DFT results

Ru substituting for In (site 1 of 7) in In7P4As3 (R3m) (1 in 21) was studied in DFT (r2SCAN) (remark: doubtful), where its calculated largest eigenvalue gap in the neighborhood of the Fermi level equals 0.352 eV.
The neutral Cd vacancy (site 2 of 4) in monoclinic ordered CdS0.75Se0.25 (#6) (vs. pure elements, 32 atoms/cell) was studied in SevenNet-0 (machine-learned potential), where its formation energy equals 3.24 eV.
Within DFT (r2SCAN), the (001) surface of EuCrO3 (Pnma) (8.0 Å film) (remark: not the ground state; doubtful: a label or description may not fit the structure that was computed) is found to have a WF of 4.71 eV.
Within DFT (r2SCAN), monoclinic Sr3PbZr4Se12 (#6) is found to have a mean interatomic distance between strontium and its 8 nearest neighbouring atoms of 3.255 Å and a mean interatomic distance between lead and its 8 nearest neighbouring atoms of 3.272 Å.
The neutral S vacancy (next to 4 Cd) in monoclinic Cd2ZnS2Se (#8) (supercell of 24 atoms) was studied in hybrid DFT (HSE06), where its mean radial displacement of the defect's first coordination shell (positive outward) equals -0.249 Å and its maximum host-atom displacement equals 0.597 Å.
Ag substituting for Hg (next to 2 Se and 2 Te) in monoclinic CdHg2SeTe2 (#5) (substituted fraction x = 1/10) was studied in DFT (r2SCAN) (remark: doubtful), where its total magnetization of the cell equals 0.232 μ_B and its maximum local spin moment equals 0.021 μ_B.
N substituting for C (site 5 of 6) in trigonal Ta3MoSi2C6 (#156) (substituted fraction x = 1/24) was studied in r2SCAN+SOC, where its DOS near E_F (about ±0.4 eV) equals 0.369 states/eV per atom.
P substituting for O (next to 1 Ni and 3 Ti) in orthorhombic NiTi2O5 (#63) (substituted fraction x = 1/30) was studied in AM05, where its total magnetization of the cell equals 11 μ_B and its maximum local spin moment equals 1.490 μ_B.
Within PET-MAD-S 1.6 (machine-learned potential), monoclinic BaSrSH2 (#12) is found to have a Hill shear modulus of 30.63 GPa, a Hill-averaged Young's modulus of 73.56 GPa, a max. Γ phonon freq. (computed cell) of 906.2 1/cm, a Ba2SH2–Sr2SH2 mixing energy (P-3m1 endmembers as reference) of 11.42 meV/atom, a ν (Hill average) of 0.201 and a speed of sound (longitudinal, polycrystalline) of 4.701 km/s.
Within r2SCAN+SOC, trigonal Zr3TiVGe3 (#162) is found to have a DOS near E_F (about ±0.4 eV) of 0.538 states/eV per atom.
A neutral Ti vacancy in TiMoS2Se2 (P3m1) (24-atom cell) was studied in r2SCAN+D3(BJ) (remark: doubtful: the cell, or its vacuum, may be too small for this result), where its DOS near E_F (about ±0.4 eV) equals 0.065 states/eV per atom.
Within MACE-MPA-0 (machine-learned potential), Nb substituting for Ti (site 2 of 2) in hexagonal Ti4GaC2Se (#187) (substituted fraction x = 1/16) is found to have a substitution energy of 0.45 eV.